Simulation summary

MgNbFeAl (space group F-43m), at the lattice parameters of MgNbRuAl / PET-OMat-S (machine-learned potential) / shear modulus (Hill average): 42.61 GPa / Young's modulus (Hill average): 113.0 GPa / elastic constant C11: 154.2 GPa / elastic constant C12: 85.35 GPa / elastic constant C44: 49.16 GPa / Poisson's ratio (Hill average): 0.326
MgIrSn2 (space group Cmcm) / PET-OMat-S (machine-learned potential) / shear modulus (Hill average): 35.38 GPa / Young's modulus (Hill average): 94.08 GPa / Poisson's ratio (Hill average): 0.330 / longitudinal speed of sound in a polycrystal: 3.928 km/s / transverse speed of sound in a polycrystal: 1.981 km/s / elastic Debye temperature: 240.1 K